First-principles data

r2SCAN run on BaBeSi2O6 [P21] finished: ρ = 4.11 g/cm^3, energy relative to competing phases = 33 meV/atom, atomization energy per atom = 6.35 eV/atom
derived from G0W0@HSE06 run on CsLaHgS₃ (cesium lanthanum mercury sulfide) [Cmcm, no. 63], start: HSE06 finished: G0W0 correction to the HSE06 band gap = 0.58 eV
r2SCANh run on PbMg(CO₃)₂ [R32, no. 155] finished: calculated energy gap = 5.3 eV
r2SCAN run on MgBeTe₂ (magnesium beryllium telluride) [Pna2₁, no. 33] finished: cell volume per atom = 28 A^3/atom
r2SCAN run on Y-Mn-Pd compound YMnPd₂ [Fm3̄m, no. 225] finished: cell volume per atom = 18 A^3/atom
r2SCAN run on Er₂NiSb₂ (erbium nickel antimonide) [P4/nmm, no. 129] finished: O₂ uptake by weight in the first reaction step = 5.0 %
r2SCAN run on Sr-Ca-Cd-Pb compound SrCaCdPb [F4̄3m, no. 216] finished: formation energy = -0.6 eV/atom
r2SCAN+rVV10 run on ZnNiS2 [Pc] finished: cell volume per atom = 18 A^3/atom
HSE06 run on AgPS₃ [C2/m, no. 12] finished: calculated energy gap = 2.3 eV
r2SCAN run on Cs₂Pb₂Si₂O₇ [P3̄m1, no. 164] finished: ρ = 5.78 g/cm^3, energy relative to competing phases = -48 meV/atom, atomization energy per atom = 5.11 eV/atom
r2SCAN+U+rVV10 run on KNiCl₃ (potassium nickel chloride) [I4/mcm, no. 140] finished: calculated energy gap = 2.7 eV
r2SCAN run on LiSr₂NiO₆ (lithium strontium nickel oxide) [Fm3̄m, no. 225] finished: maximum atomic magnetic moment μ_max = 0.44 Bohr magnetons, magnetization = 0.31 T, absolute DOS spin polarization at EF = 100 %, magnetic energy difference ΔE = E_other − EFM (lowest-energy other order) = 6.6 meV per magnetic atom